DFT results

Task: estimate the DFT-PBEsol result for hexagonal TiNbSi [P-62m].
Answer: electronic density of states near the Fermi level (within about 0.2 eV) 0.827 states/eV per atom, Hill shear modulus 94.21 GPa, Hill-averaged Young's modulus 240.8 GPa, C<sub>11</sub> 303.2 GPa, C<sub>12</sub> 117.3 GPa and C<sub>13</sub> 131.4 GPa

Task: estimate the AM05 result for tetragonal IrTa<sub>7</sub> [I4/mmm].
Answer: electronic density of states near the Fermi level (within about 0.2 eV) 0.699 states/eV per atom

Q: What does DFT-PBEsol give for tetragonal Cu<sub>2</sub>Ag [I4/mmm]?
A: The electronic density of states near the Fermi level (within about 0.2 eV) is 0.299 states/eV per atom, the direction-averaged Drude plasma frequency is 8.545 eV, the ab-plane unscreened plasma frequency is 8.571 eV, the ω<sub>p</sub> ∥ c is 8.493 eV, the (ρλ)_avg over directions is 7.605 10⁻¹⁶ Ω m² and the ρλ perpendicular to the c-axis is 7.422 10⁻¹⁶ Ω m².

Q: What does SCAN+rVV10 give for tetragonal W<sub>3</sub>Nb<sub>2</sub>Al [P4/mmm]?
A: The electronic density of states near the Fermi level (within about 0.2 eV) is 0.658 states/eV per atom.

Task: estimate the DFT (LDA) result for cubic PdBaO<sub>3</sub> [Pm-3m].
Answer: electronic density of states near the Fermi level (within about 0.2 eV) 1.143 states/eV per atom

Q: What does HSE03 give for IrPt3Rh4 [R-3m]?
A: The electronic density of states near the Fermi level (within about 0.2 eV) is 1.255 states/eV per atom.

Task: estimate the r2SCAN+D3(BJ) result for trigonal TaZrSeTe<sub>3</sub> [P3m1] (ε<sub>biax</sub> = +1% in the (0001) plane, all other strains zero).
Answer: electronic density of states near the Fermi level (within about 0.2 eV) 0.475 states/eV per atom, elastic strain energy 2.021 meV per atom and ⟨σ<sub>∥</sub>⟩ (tension positive) 1.110 GPa

Task: estimate the HSE12 result for rhombohedral Sc<sub>3</sub>S<sub>2</sub> [R-3m] (under +4.5% shear between [11-20] and [0001]).
Answer: electronic density of states near the Fermi level (within about 0.2 eV) 0.488 states/eV per atom, elastic strain energy 7.742 meV per atom and shear stress τ 2.818 GPa

Q: What does AM05 give for In2Au3Sb5 [R3m]?
A: The electronic density of states near the Fermi level (within about 0.2 eV) is 0.595 states/eV per atom.

Task: estimate the HISS result for cubic AuFe<sub>4</sub>Hf [F-43m].
Answer: electronic density of states near the Fermi level (within about 0.2 eV) 0.368 states/eV per atom, spin polarisation in the vicinity of the Fermi level 15.22 % and maximum spin magnetic moment on a single atom 3.104 Bohr magnetons

Q: What does DFT-r2SCAN give for orthorhombic Nb<sub>2</sub>VTiN<sub>2</sub> [Imm2]?
A: The electronic density of states near the Fermi level (within about 0.2 eV) is 0.681 states/eV per atom, the direction-averaged Drude plasma frequency is 3.355 eV and the (ρλ)_avg over directions is 13.72 10⁻¹⁶ Ω m².

Task: estimate the SOGGA result for cubic GaRhCuTi [F-43m].
Answer: electronic density of states near the Fermi level (within about 0.2 eV) 0.803 states/eV per atom and average v<sub>F</sub> 2.809 10⁵ m/s

Task: estimate the DFT (LDA) result for tetragonal Ti<sub>5</sub>Rh<sub>4</sub>Pt [P4/mmm].
Answer: electronic density of states near the Fermi level (within about 0.2 eV) 1.169 states/eV per atom

Q: What does DFT-HSE06 give for WTi2C3 [Cm] (on the lattice of WMo2C3)?
A: The electronic density of states near the Fermi level (within about 0.2 eV) is 0.261 states/eV per atom.

Task: estimate the DFT-PBEsol result for In3S2 [R-3m] (on the lattice of Sc3S2).
Answer: electronic density of states near the Fermi level (within about 0.2 eV) 0.328 states/eV per atom

Q: What does LDA (VWN) give for tetragonal Ga<sub>3</sub>Rh<sub>2</sub>Ni [P4/mmm]?
A: The electronic density of states near the Fermi level (within about 0.2 eV) is 0.495 states/eV per atom.

Q: What does DFT-HSE06 give for rhombohedral Sc<sub>2</sub>AsSe [R-3m] (fixed Sc<sub>2</sub>AsS cell)?
A: The electronic density of states near the Fermi level (within about 0.2 eV) is 0.312 states/eV per atom and the average v<sub>F</sub> is 7.371 10⁵ m/s.

Q: What does DFT-PBEsol give for orthorhombic Al<sub>2</sub>Ga<sub>2</sub>N<sub>3</sub>Sb [Cmm2]?
A: The electronic density of states near the Fermi level (within about 0.2 eV) is 0.334 states/eV per atom, the Hill shear modulus is 41.01 GPa, the Hill-averaged Young's modulus is 110.6 GPa, the Poisson's ratio (Hill) is 0.348, the longitudinal wave velocity of the polycrystalline aggregate is 5.872 km/s and the S-wave velocity of the polycrystalline material is 2.833 km/s.

Q: What does DFT-PBEsol give for rhombohedral MoGeO<sub>2</sub> [R-3m] (uniaxially strained by -3% along [11-20])?
A: The electronic density of states near the Fermi level (within about 0.2 eV) is 0.336 states/eV per atom, the average v<sub>F</sub> is 6.101 10⁵ m/s and the uniaxial stress (tension positive) is -7.684 GPa.

Task: estimate the DFT-r2SCAN result for tetragonal Ga<sub>2</sub>RhRu [P4/mmm] (fixed RuRhAl<sub>2</sub> cell).
Answer: electronic density of states near the Fermi level (within about 0.2 eV) 0.286 states/eV per atom and average v<sub>F</sub> 7.407 10⁵ m/s

Q: What does r2SCAN+rVV10 give for trigonal HgKCsF<sub>6</sub> [P3m1] (remark: doubtful: the average over energy may be far from the value at the Fermi level itself, and can even change the other way)?
A: The electronic density of states near the Fermi level (within about 0.2 eV) is 1.010 states/eV per atom.

Q: What does DFT (LDA) give for cubic Fe<sub>4</sub>TiTa [F-43m] (fixed HfTiFe<sub>4</sub> cell)?
A: The electronic density of states near the Fermi level (within about 0.2 eV) is 1.342 states/eV per atom, the spin polarisation in the vicinity of the Fermi level is -28.91 % and the maximum spin magnetic moment on a single atom is 1.656 Bohr magnetons.

Q: What does DFT-HSE06 give for Ru2CuAl [Pmmm]?
A: The electronic density of states near the Fermi level (within about 0.2 eV) is 0.808 states/eV per atom and the average v<sub>F</sub> is 4.874 10⁵ m/s.

Task: estimate the DFT-HSE06 result for orthorhombic CuAuZr<sub>2</sub> [Cmmm].
Answer: electronic density of states near the Fermi level (within about 0.2 eV) 0.792 states/eV per atom and average v<sub>F</sub> 5.783 10⁵ m/s

Task: estimate the DFT-HSE06 result for orthorhombic AlVNb<sub>6</sub> [Cmmm].
Answer: electronic density of states near the Fermi level (within about 0.2 eV) 0.788 states/eV per atom

Task: estimate the AM05 result for tetragonal AgNiSc<sub>2</sub> [P4/mmm].
Answer: electronic density of states near the Fermi level (within about 0.2 eV) 0.776 states/eV per atom and average v<sub>F</sub> 4.388 10⁵ m/s

Task: estimate the DFT-r2SCAN result for trigonal Al<sub>3</sub>NiRu<sub>2</sub> [P-3m1] (under 7.5 GPa pressure).
Answer: electronic density of states near the Fermi level (within about 0.2 eV) 0.208 states/eV per atom

Q: What does DFT-HSE06 give for MgCu2Cd [Fm-3m] (on the lattice of MgCu2In)?
A: The electronic density of states near the Fermi level (within about 0.2 eV) is 0.234 states/eV per atom and the average v<sub>F</sub> is 14.88 10⁵ m/s.

Task: estimate the DFT-r2SCAN result for TiNbAu [P-3m1].
Answer: electronic density of states near the Fermi level (within about 0.2 eV) 0.633 states/eV per atom, direction-averaged Drude plasma frequency 2.506 eV, ab-plane unscreened plasma frequency 2.450 eV, ω<sub>p</sub> ∥ c 2.616 eV, (ρλ)_avg over directions 22.27 10⁻¹⁶ Ω m² and ρλ perpendicular to the c-axis 20.66 10⁻¹⁶ Ω m²

Task: estimate the DFT-PBEsol result for hexagonal InNi<sub>2</sub>Mg [P6<sub>3</sub>/mmc].
Answer: electronic density of states near the Fermi level (within about 0.2 eV) 0.608 states/eV per atom, Hill shear modulus 47.70 GPa, Hill-averaged Young's modulus 125.7 GPa, C<sub>11</sub> 181.3 GPa, C<sub>12</sub> 78.28 GPa and C<sub>13</sub> 64.88 GPa

Task: estimate the DFT-r2SCAN result for rhombohedral Zn<sub>4</sub>CuY [R3m].
Answer: electronic density of states near the Fermi level (within about 0.2 eV) 0.464 states/eV per atom

Q: What does DFT-PBEsol give for orthorhombic HfSc<sub>2</sub>N [Immm] (biaxially strained by +1.2% in the (001) plane)?
A: The electronic density of states near the Fermi level (within about 0.2 eV) is 0.837 states/eV per atom, the average v<sub>F</sub> is 2.755 10⁵ m/s, the elastic strain energy is 4.444 meV per atom and the ⟨σ<sub>∥</sub>⟩ (tension positive) is 3.242 GPa.